Computed values

Within DFT (PBEsol), TaNb5C6 (space group Pmm2) is found to have a volumetric mass density of 8.760 g/cc, a mean nearest-neighbor separation of 2.254 angstrom, a cell parameter a of 3.027 angstrom, a b lattice parameter of 8.579 angstrom, a unit-cell edge length c of 5.237 angstrom and an average C-site bond length (6 nearest neighbors) of 2.257 angstrom.
Al2MnReGe2 (space group P-4m2) was studied in DFT (PBEsol), where its volumetric mass density equals 7.808 g/cc, its mean nearest-neighbor separation equals 2.532 angstrom, its cell parameter a equals 4.017 angstrom, its unit-cell edge length c equals 5.804 angstrom and its average Ge-site bond length (10 nearest neighbors) equals 2.745 angstrom.
PbSnBa6O2 (space group Fm-3m) was studied in DFT (PBE), where its volumetric mass density equals 5.775 g/cc and its average Ba-site bond length (2 nearest neighbors) equals 2.769 angstrom.
Within PBE+D3(BJ), MoSSe (space group P-3m1) is found to have a volumetric mass density of 6.200 g/cc, a mean nearest-neighbor separation of 2.444 angstrom, a cell parameter a of 3.212 angstrom, a unit-cell edge length c of 12.41 angstrom and an average Mo-site bond length (6 nearest neighbors) of 2.464 angstrom.
Sn2Au3Co3 (space group R-3m) was studied in DFT (PBEsol), where its volumetric mass density equals 12.69 g/cc, its mean nearest-neighbor separation equals 2.566 angstrom, its cell parameter a equals 4.074 angstrom, its unit-cell edge length c equals 27.44 angstrom and its average Au-site bond length (14 nearest neighbors) equals 3.226 angstrom.
SnPdAu2 (space group P-6m2) was studied in DFT (PBEsol), where its volumetric mass density equals 12.69 g/cc, its mean nearest-neighbor separation equals 2.722 angstrom, its cell parameter a equals 4.122 angstrom, its unit-cell edge length c equals 5.505 angstrom and its average Pd-site bond length (6 nearest neighbors) equals 2.735 angstrom.
Within DFT-LDA, Ge2ZrTiO6 (space group I4mm) is found to have a volumetric mass density of 4.991 g/cc, a mean nearest-neighbor separation of 1.941 angstrom, a cell parameter a of 5.382 angstrom, a unit-cell edge length c of 8.739 angstrom and an average Ge-site bond length (8 nearest neighbors) of 2.517 angstrom.
Within DFT (PBEsol), RbYOTe (space group Pmm2) is found to have a volumetric mass density of 4.047 g/cc, a mean nearest-neighbor separation of 2.537 angstrom, a cell parameter a of 3.880 angstrom, a b lattice parameter of 5.334 angstrom, a unit-cell edge length c of 6.303 angstrom and an average Te-site bond length (2 nearest neighbors) of 2.947 angstrom.
In3GaN4 (space group P-43m) was studied in DFT (PBE), where its volumetric mass density equals 6.538 g/cc, its mean nearest-neighbor separation equals 2.068 angstrom, its cell parameter a equals 4.925 angstrom and its average In-site bond length (4 nearest neighbors) equals 2.180 angstrom.
Within DFT (PBEsol), Zn3MgSe4 (space group Pm) is found to have a volumetric mass density of 4.765 g/cc, a mean nearest-neighbor separation of 2.454 angstrom, a cell parameter a of 6.617 angstrom, a b lattice parameter of 4.032 angstrom, a unit-cell edge length c of 7.006 angstrom and a conventional unit-cell parameter β of 90.03 °.
Within DFT (PBE), W2Ba3O8 (space group R-3m) is found to have a volumetric mass density of 6.489 g/cc, a mean nearest-neighbor separation of 2.032 angstrom, a cell parameter a of 6.096 angstrom, a unit-cell edge length c of 21.65 angstrom and an average W-site bond length (4 nearest neighbors) of 1.842 angstrom.
Pb2TiBeSr (space group P4/nmm) (biaxially strained by +1.5% in the (001) plane) was studied in DFT (PBE), where its volumetric mass density equals 7.378 g/cc, its mean nearest-neighbor separation equals 2.873 angstrom and its maximum distance from Pb to its first-shell neighbors equals 2.742 angstrom.
B1 LiF was studied in DFT (PBEsol), where its volumetric mass density equals 2.695 g/cc, its mean nearest-neighbor separation equals 1.999 angstrom, its cell parameter a equals 3.998 angstrom and its average F-site bond length (6 nearest neighbors) equals 1.999 angstrom. As measured, LiF (Fm-3m) has a density of 2.64 g/cm³ (single crystal, 295.4 K) and a = 4.017 Å (cubic, 298 K).
Within DFT (PBEsol), Co6TiCdC2 (space group P4/mmm) is found to have a volumetric mass density of 8.499 g/cc, a mean nearest-neighbor separation of 2.018 angstrom, a cell parameter a of 3.737 angstrom, a unit-cell edge length c of 7.527 angstrom and an average Cd-site bond length (12 nearest neighbors) of 2.716 angstrom.
Within DFT (r2SCAN), SrSc2TiO6 (space group P4/mmm) is found to have a volumetric mass density of 4.266 g/cc, a mean nearest-neighbor separation of 2.125 angstrom, a cell parameter a of 3.933 angstrom, a unit-cell edge length c of 8.086 angstrom and an average Sc-site bond length (6 nearest neighbors) of 2.007 angstrom.
Zr2GaLiO6 (space group P4/mmm) was studied in DFT (PBE), where its volumetric mass density equals 4.220 g/cc, its mean nearest-neighbor separation equals 2.218 angstrom, its cell parameter a equals 4.115 angstrom, its unit-cell edge length c equals 8.253 angstrom and its average Zr-site bond length (6 nearest neighbors) equals 2.070 angstrom.